Within r²SCAN, tetragonal In2CuPtLa in P4/nmm (remark: doubtful: it includes the strain energy of another functional's geometry) is found to have a formation energy of -0.66 eV/atom.
Ta2RuSi2 in P4/mbm was studied in PET-OMat-S (machine-learned potential), where its formation energy equals -0.57 eV/atom.
Within PET-OMat-S (machine-learned potential), NbPt4Se8Te2 in P3m1 (remark: doubtful: it includes the strain energy of another functional's geometry) is found to have a formation energy of -0.42 eV/atom.
Within LDA, hexagonal RuHfGe in P-62m (remark: doubtful: it includes the strain energy of another functional's geometry) is found to have a formation energy of -0.79 eV/atom.
Within r²SCAN, B2Al5As4Bi3 in R3m is found to have a formation energy of 0.04 eV/atom.
Within SOGGA, rhombohedral WScMg2O6 in R3 (R3 ordering, 12% unlike pairs) (remark: doubtful: it includes the strain energy of another functional's geometry) is found to have a formation energy of -2.49 eV/atom.
Within PET-OMat-S (machine-learned potential), monoclinic ordered In1.5Ga1.5Al2P3Bi2 in Cm is found to have a formation energy of -0.12 eV/atom.
hexagonal Co6MnMo in P-6m2 was studied in MACE-MPA-0 (machine-learned potential), where its formation energy equals 0.02 eV/atom.
Ti4CN in Cmmm was studied in LAK (remark: doubtful: it includes the strain energy of another functional's geometry), where its formation energy equals -1.03 eV/atom.
Within GGA-PBEsol, rhombohedral Co3Ta in R-3m is found to have a formation energy of -0.28 eV/atom.
In the lab, Al2Pu (Fd-3m) shows a formation enthalpy of -140 kJ/mol. C15 Al2Pu was studied in r²SCAN (remark: not the ground state), where its formation energy equals -0.52 eV/atom.
Within GGA-PBEsol, rhombohedral Pd3NiCo4 in R-3m is found to have a formation energy of 0.10 eV/atom.